First-principles data

Calculations on TiGa3 [Pm-3m] with DFT (r2SCAN) yield a √⟨v_F²⟩ of 7.37 10⁵ m/s, a plasma frequency for light polarized along a of 6.80 eV, a plasma frequency along the b axis of 6.80 eV and a ħω_p,c of 6.80 eV.
With DFT (r2SCAN), we obtain for V2CAs MAX phase a √⟨v_F²⟩ of 3.51 10⁵ m/s.
With DFT (r2SCAN), we obtain for TcGe [P213, no. 198] a √⟨v_F²⟩ of 2.50 10⁵ m/s, a plasma frequency for light polarized along a of 2.91 eV, a plasma frequency along the b axis of 2.91 eV and a ħω_p,c of 2.91 eV.
Calculations on BaGa2Al2 [I4/mmm, no. 139] with DFT (r2SCAN) yield a √⟨v_F²⟩ of 6.89 10⁵ m/s, a plasma frequency for light polarized along a of 4.21 eV, a plasma frequency along the b axis of 4.21 eV and a ħω_p,c of 2.41 eV.
With DFT (r2SCAN), we obtain for ScZrCu2 [Fm-3m] a √⟨v_F²⟩ of 3.56 10⁵ m/s, a plasma frequency for light polarized along a of 4.36 eV, a plasma frequency along the b axis of 4.36 eV and a ħω_p,c of 4.36 eV.
Calculations on eta-AuSn4 [Ccce, no. 68] with DFT (r2SCAN) yield a √⟨v_F²⟩ of 8.18 10⁵ m/s, a plasma frequency for light polarized along a of 5.66 eV, a plasma frequency along the b axis of 5.37 eV and a ħω_p,c of 5.39 eV.
Calculations on Ca4ZrTiNb2O12 [P-1, no. 2] with DFT (r2SCAN) yield a √⟨v_F²⟩ of 3.02 10⁵ m/s, a plasma frequency for light polarized along a of 2.09 eV, a plasma frequency along the b axis of 2.29 eV and a ħω_p,c of 1.28 eV.
With DFT (r2SCAN), we obtain for SiB2 [P6/mmm] a √⟨v_F²⟩ of 17.11 10⁵ m/s, a plasma frequency for light polarized along a of 11.68 eV, a plasma frequency along the b axis of 11.68 eV and a ħω_p,c of 13.11 eV.